DFT results

| crystal | symmetry | functional | volume [Å³ per atom] |
|---|---|---|---|
| Zn₂Cu₆Ca₃ | Im3̄m | r²SCAN | 17.4 |
| AgSbSe | Pnma | r²SCAN | 29.5 |